## alpha-quartz silicon dioxide, F<sub>i</sub>–Hf<sub>Si</sub> complex, net magnetization 0 μB (q = +1), 1 μB (q = 0), metastable geometry for q = 0
DD-r2SCAN results
remark: it has rearranged away from the named sites; the same atoms are lower as another defect
transition level above valence band (+1/0): 2.25 eV
transition level below conduction band (+1/0): 8.33 eV

## H<sub>2</sub>O<sub>2</sub> + Si(OH)<sub>3</sub>(SbH<sub>2</sub>) reaction yielding H<sub>2</sub>O + Si(OH)<sub>3</sub>(OSbH<sub>2</sub>) in water, purely implicit solvation in pure water, undissociated molecules at 1 M
LC-ωPBE-D3(BJ)/SMD//B3LYP-D4 results
remark: checked against only a few measurements
Gibbs energy of reaction at 25 °C: -429.1 kJ/mol

## BiSbTe<sub>3</sub> (P2/m, No. 10), point defect Pt<sub>i</sub>, alloy with an ordered atomic arrangement
HSE06 results
remark: this charge state isn't settled
distance from the Pt atom to its nearest neighbour, Te (charge +4): 2.72 Å

## bare β-Ga2O3(010), Ga atom (in C2H6Ga; bonded to 2 C, and to 2 O of the surface) of reacted GaMe3 (split into C2H6Ga (on O) and CH3 (on Ga)), coverage 0.73 per nm²
r2SCAN ΔSCF on r2SCAN+rVV10 geometries results
remark: not checked against measurements; the surface is metastable, as it has a lower form; other products may be lower
core-level Ga 2p3/2 binding-energy shift (relative to Ga bonded to 3 C in gaseous GaMe3): -0.25 eV
initial-state part of the Ga 2p3/2 shift (relative to Ga bonded to 3 C in gaseous GaMe3): 0.81 eV
final-state (screening) part of the Ga 2p3/2 shift (relative to Ga bonded to 3 C in gaseous GaMe3): -1.06 eV

## Mg/W co-doped zinc-blende GaN (25% Mg and 8.33% W, as fractions of cation sites), σ = 0, single SQS configuration, Ga<sub>32</sub>Mg<sub>12</sub>W<sub>4</sub>N<sub>48</sub>
r2SCAN+rVV10 results
effective coordination number of N: 3.8
mean bond length of N: 1.961 Å

## amorphous In-Ga-Zn-O (In:Ga:Zn = 2:3:1), O atom (bonded to 1 In, 1 Ga and 1 Zn at 1.82 to 2.13 Å), pristine, quenched model 5
HSE06 on r2SCAN geometries results
remark: such values missed their lab check; a learned potential made the glass
quadrupole coupling C_Q of ¹⁷O: -4.36 MHz

## dissociation of adsorbed H<sub>2</sub>O into adsorbed OH and H on the Rh(211) surface precovered with 1.7 MeCp ligands per nm², simulation cell of 1.78 nm² in the surface plane
rev-vdW-DF2 results
remark: this method missed its lab check on clean surfaces' barriers; the layer has a lower arrangement that the search missed; counts from the reactant's rearranged layer
reverse activation barrier from the separately adsorbed products: 1.31 eV

## a-InZnO (In:Zn = 5:1), O atom (neighbours In at 2.11 Å (which has 5 O), In at 2.16 Å (5 O), In at 2.18 Å (6 O), In at 2.49 Å (6 O); 3.35 Å from the defect) at an O vacancy with one H 2.8 Å away (charge -1; as H on metal; the missing O was bonded to 2 In and 1 Zn; the metals nearest to the vacant site are In at 1.8 Å, Zn at 1.9 Å, In at 2.5 Å, Zn at 2.7 Å and In at 3.6 Å)
HSE06 on r2SCAN geometries results
remark: such values missed their lab check; a learned potential made the glass; it may ionize in a larger cell; metals trap two of the electrons, and in HSE06 such forms are almost never as stable as charge +1
quadrupole coupling C_Q of ¹⁷O: -2.18 MHz
field-gradient asymmetry η: 0.71

## a shorted capacitor of polar (Pca21) Hf0.5Zr0.5O2 (111) between Rh(111) electrodes, 6 cation planes thick, ordered alloy, fcc Rh strained to fit the film, abrupt single-domain model, polarization counted from cubic fluorite, with 1 O removed for each outermost cation at its top interface, polarized toward the top interface
r2SCAN+rVV10 results
remark: not checked against measurements; includes any change in the interface's reconstruction
energy change from the stoichiometric interface (relative to O2 at 0 K, uncorrected): 3.98 eV per O removed

## OH-terminated m-HfO<sub>2</sub>(-111) (terminal OH: 2.3 nm⁻², bridging OH: 2.3 nm⁻²), O atom (in C8H19HfO3; bonded to H and Hf, and to Hf of the surface) of the adsorbed product of the step O-Hf(OtBu)3* + H2O → O-Hf(OH)(OtBu)2* + tBuOH (earlier: Hf(OtBu)4 binds at O-H and loses OtBu as tBuOH), adsorbed at a surface density of 0.76 × 10¹⁴ per cm²
PBEsol ΔSCF on r2SCAN+rVV10 geometries results
remark: its lab check passed, but had no case like this; the product may have lower forms
core-level O 1s binding energy (from the vacuum level of the adsorbate-free surface, calibrated to one measured line): 537.34 eV
core-level O 1s binding-energy shift (relative to the substrate's own line): 1.99 eV

## polar orthorhombic (Pca21) ZrO2 with Er on 6.25% of the cation sites and compensating vacancies on 1.56% of the O sites, (111) film at -2% biaxial strain, one quasi-random Zr30Er2O63 cell
r2SCAN results
remark: not checked against measurements; 4f levels left out
calculated band gap (counting any defect levels): 3.76 eV

## BN (F-43m), interstitial Cl, charge +1, no free-carrier scattering, 1e20 defects/cm³
r2SCAN + T-matrix and Boltzmann transport results
remark: this method missed its lab check on dopants that give free carriers; the defect's scattering is probably a little low; rough, as a distortion around the defect is nearly unstable
mean phonon-defect scattering rate from the force-constant change alone (3 THz): 200 ns⁻¹
mean phonon-defect scattering rate from the force-constant change alone (4 THz): 830 ns⁻¹
mean phonon-defect scattering rate from the force-constant change alone (6 THz): 110 ns⁻¹
mean phonon-defect scattering rate from the force-constant change alone (8 THz): 65 ns⁻¹
mean phonon-defect scattering rate from the force-constant change alone (12 THz): 90 ns⁻¹
mean phonon-defect scattering rate from the force-constant change alone (16 THz): 150 ns⁻¹